Calculated properties

CsCl-type AlRu, under biaxial strain of +0.75% in the (111) plane | TPSS | electronic density of states near the Fermi level (within about 0.2 eV) 0.792 states/eV per atom | average Fermi velocity 5.540 10⁵ m/s
orthorhombic As3BiGa4 (Pmm2), under biaxial strain of +0.75% in the (001) plane | LAK | electronic density of states near the Fermi level (within about 0.2 eV) 0.005 states/eV per atom
trigonal HfN3TiV (P3m1), biaxially strained by +1.6% in the (10-10) plane, cell otherwise fixed | AM05 | electronic density of states near the Fermi level (within about 0.2 eV) 0.496 states/eV per atom | E(ε) − E(0) 10.60 meV/atom | direction-averaged in-plane stress σip (positive for tension) 10.46 GPa
tetragonal CN2Nb2Ti (I4mm), +4.5% shear, axes [001] and [100] | DFT-PBE | electronic density of states near the Fermi level (within about 0.2 eV) 0.415 states/eV per atom | E(ε) − E(0) 9.117 meV/atom | shear stress σs 6.160 GPa
hexagonal CuTi (P-6m2), under biaxial strain of -1.6% in the (0001) plane | WC | electronic density of states near the Fermi level (within about 0.2 eV) 0.985 states/eV per atom | average Fermi velocity 3.142 10⁵ m/s
rhombohedral GeSi7 (R3), biaxially strained by -4.5% in the (0001) plane, cell otherwise fixed | GFN1-xTB (tight binding) | electronic density of states near the Fermi level (within about 0.2 eV) 0.197 states/eV per atom | E(ε) − E(0) 51.60 meV/atom | direction-averaged in-plane stress σip (positive for tension) -10.02 GPa
orthorhombic AlN4P3 (Pmm2) | r2SCAN+rVV10 | electronic density of states near the Fermi level (within about 0.2 eV) 0.243 states/eV per atom
purple plague (Al2Au) | PBEsol+SOC | electronic density of states near the Fermi level (within about 0.2 eV) 0.290 states/eV per atom | average Fermi velocity 10.44 10⁵ m/s
L12 Au3Ni | DFT-r2SCAN (remark: doubtful) | electronic density of states near the Fermi level (within about 0.2 eV) 0.588 states/eV per atom
rhombohedral C5WZr4 (R-3m), ε_[0001] = +1.2%, uniaxial | DFT-PBEsol | electronic density of states near the Fermi level (within about 0.2 eV) 0.236 states/eV per atom | E(ε) − E(0) 2.045 meV/atom | uniaxial stress (+ tensile, − compressive) 4.780 GPa
tetragonal EuIn2Si2 (P4mm), ε_[001] = +1.2%, uniaxial | DFT-PBEsol (remark: doubtful: the k-mesh, or the interpolation on it, may be too coarse) | electronic density of states near the Fermi level (within about 0.2 eV) 0.448 states/eV per atom | spin polarization near the Fermi level 52.99 %
tetragonal Li2NbSe2 (P-4m2) | BLYP | electronic density of states near the Fermi level (within about 0.2 eV) 0.890 states/eV per atom
orthorhombic GeSi3Ti4 (Cmmm) | DFT-PBE | electronic density of states near the Fermi level (within about 0.2 eV) 0.558 states/eV per atom
hexagonal SSeV (P-6m2) | PBE+D3(BJ) | electronic density of states near the Fermi level (within about 0.2 eV) 0.622 states/eV per atom | spin polarization near the Fermi level -30.92 % | maximum spin magnetic moment on a single atom 0.717 μB
Se4SnV, two-dimensional crystal, uniaxial strain εyy = +0.5%, y in-plane and ⊥ shortest lattice vector | DFT-PBEsol | electronic density of states near the Fermi level (within about 0.2 eV) 0.470 states/eV per atom | E(ε) − E(0) 0.143 meV/atom | uniaxial stress (tension positive) 0.320 N/m
tetragonal Ba2IrO6Ta (P4/mmm), biaxially strained by +4.5% in the (001) plane, cell otherwise fixed | DFT-r2SCAN (remark: doubtful: the average over energy may be far from the value at the Fermi level itself, and can even change the other way) | electronic density of states near the Fermi level (within about 0.2 eV) 0.189 states/eV per atom
monoclinic Ge3Ni4Si (Pm), under biaxial strain of -1.6% in the (100) plane | DFT-r2SCAN | electronic density of states near the Fermi level (within about 0.2 eV) 0.266 states/eV per atom
B2 InPd, ε_[110] = -1%, uniaxial | DFT-PBEsol | electronic density of states near the Fermi level (within about 0.2 eV) 0.345 states/eV per atom | average Fermi velocity 10.49 10⁵ m/s | E(ε) − E(0) 0.706 meV/atom | uniaxial stress (+ tensile, − compressive) -1.136 GPa
Fe2STe, two-dimensional crystal, uniaxial strain εyy = +1.2%, y in-plane and ⊥ shortest lattice vector | WC | electronic density of states near the Fermi level (within about 0.2 eV) 0.731 states/eV per atom
tetragonal Co6NbTa (P4/mmm) | RPBE | electronic density of states near the Fermi level (within about 0.2 eV) 0.968 states/eV per atom
trigonal AsGa2InSb2 (P3m1), +2.25% shear, axes [0001] and [1-100] | BLYP | electronic density of states near the Fermi level (within about 0.2 eV) 0.106 states/eV per atom | E(ε) − E(0) 1.113 meV/atom | shear stress σs 0.492 GPa
trigonal MoReS2Se2 (P3m1) | revPBE | electronic density of states near the Fermi level (within about 0.2 eV) 0.480 states/eV per atom
tetragonal PbS2Zn (P4mm) | SCAN | electronic density of states near the Fermi level (within about 0.2 eV) 0.088 states/eV per atom
orthorhombic Hg2MgO4Zn (Pmmm), at p = 3 GPa | DFT-PBEsol | electronic density of states near the Fermi level (within about 0.2 eV) 0.164 states/eV per atom